Crystal	Space group	System	Theory	Remark	Result
Si-doped polar orthorhombic (Pca2_1) HfO₂ with Si on 6.25% of the cation sites and uncompensated vacancies on 1.56% of the O sites	-	at zero stress, one Hf₃₀Si₂O₆₃ SQS realization, spatially uniform switching, roles of polar and spacer layers exchanged	r2SCAN+rVV10	this method missed its lab check; another path to the same state is lower; real films switch at far lower fields	intrinsic Ec from the steepest slope of the path (forward) 13.0 MV/cm; Ec,int from the path's maximum slope, backward direction 8.8 MV/cm
polar o-Hf₀.₅Zr₀.₅O₂ with 6.25% of the cations replaced by La and 1.56% of the O sites left vacant as compensation	-	film orientation (111), -2% biaxial strain, Hf₁₅Zr₁₅La₂O₆₃ simulation cell, one quasi-random structure	r2SCAN+rVV10	-	mean Bader charge on La atoms 2.13 e; mean Bader charge on Hf atoms 2.72 e; mean Bader charge on Zr atoms 2.68 e; mean Bader charge on O atoms -1.35 e
γ-InSe	R3m	Si on Se's site, on the 3a site with 3 In neighbours at a mean 2.65 Å	DD-RSH-CAM	-	(0/-) thermodynamic transition level above the valence band edge 0.70 eV; (0/-) thermodynamic transition level below the conduction band edge 0.74 eV
Si(100)-(2×1), with one H on each dimer atom	-	F atom (bonded to Ta; F-Ta 1.87 Å; one of 4 alike) of intact adsorbed TaF5, coverage 0.85 per nm²	r2SCAN ΔSCF on r2SCAN+rVV10 geometries	its lab check passed, but had no case like this; less sure, as electrons probably drifted into a level that the hole pulls down	F 1s XPS peak position on a binding-energy scale zeroed at the adsorbate-free surface's vacuum level and calibrated with one measured line 690.60 eV